First-principles data

Within LDA+U, Na₂NiO₃ (C2/m) is found to have a volume of 10 Å3/atom.